DFT results

With DFT-r2SCAN, we obtain for HfO₂:La (Pca2₁, 6.25% cation-site substitution, 1.56% of O sites vacant for charge balance) ((001) epitaxial film, +2% biaxial strain, alloy modeled by one Hf₃₀La₂O₆₃ SQS, polarization reversal of 32 formula units along the lowest path found without constraints) (remark: not checked against measurements) a polarization switching barrier of 38.9 meV per formula unit.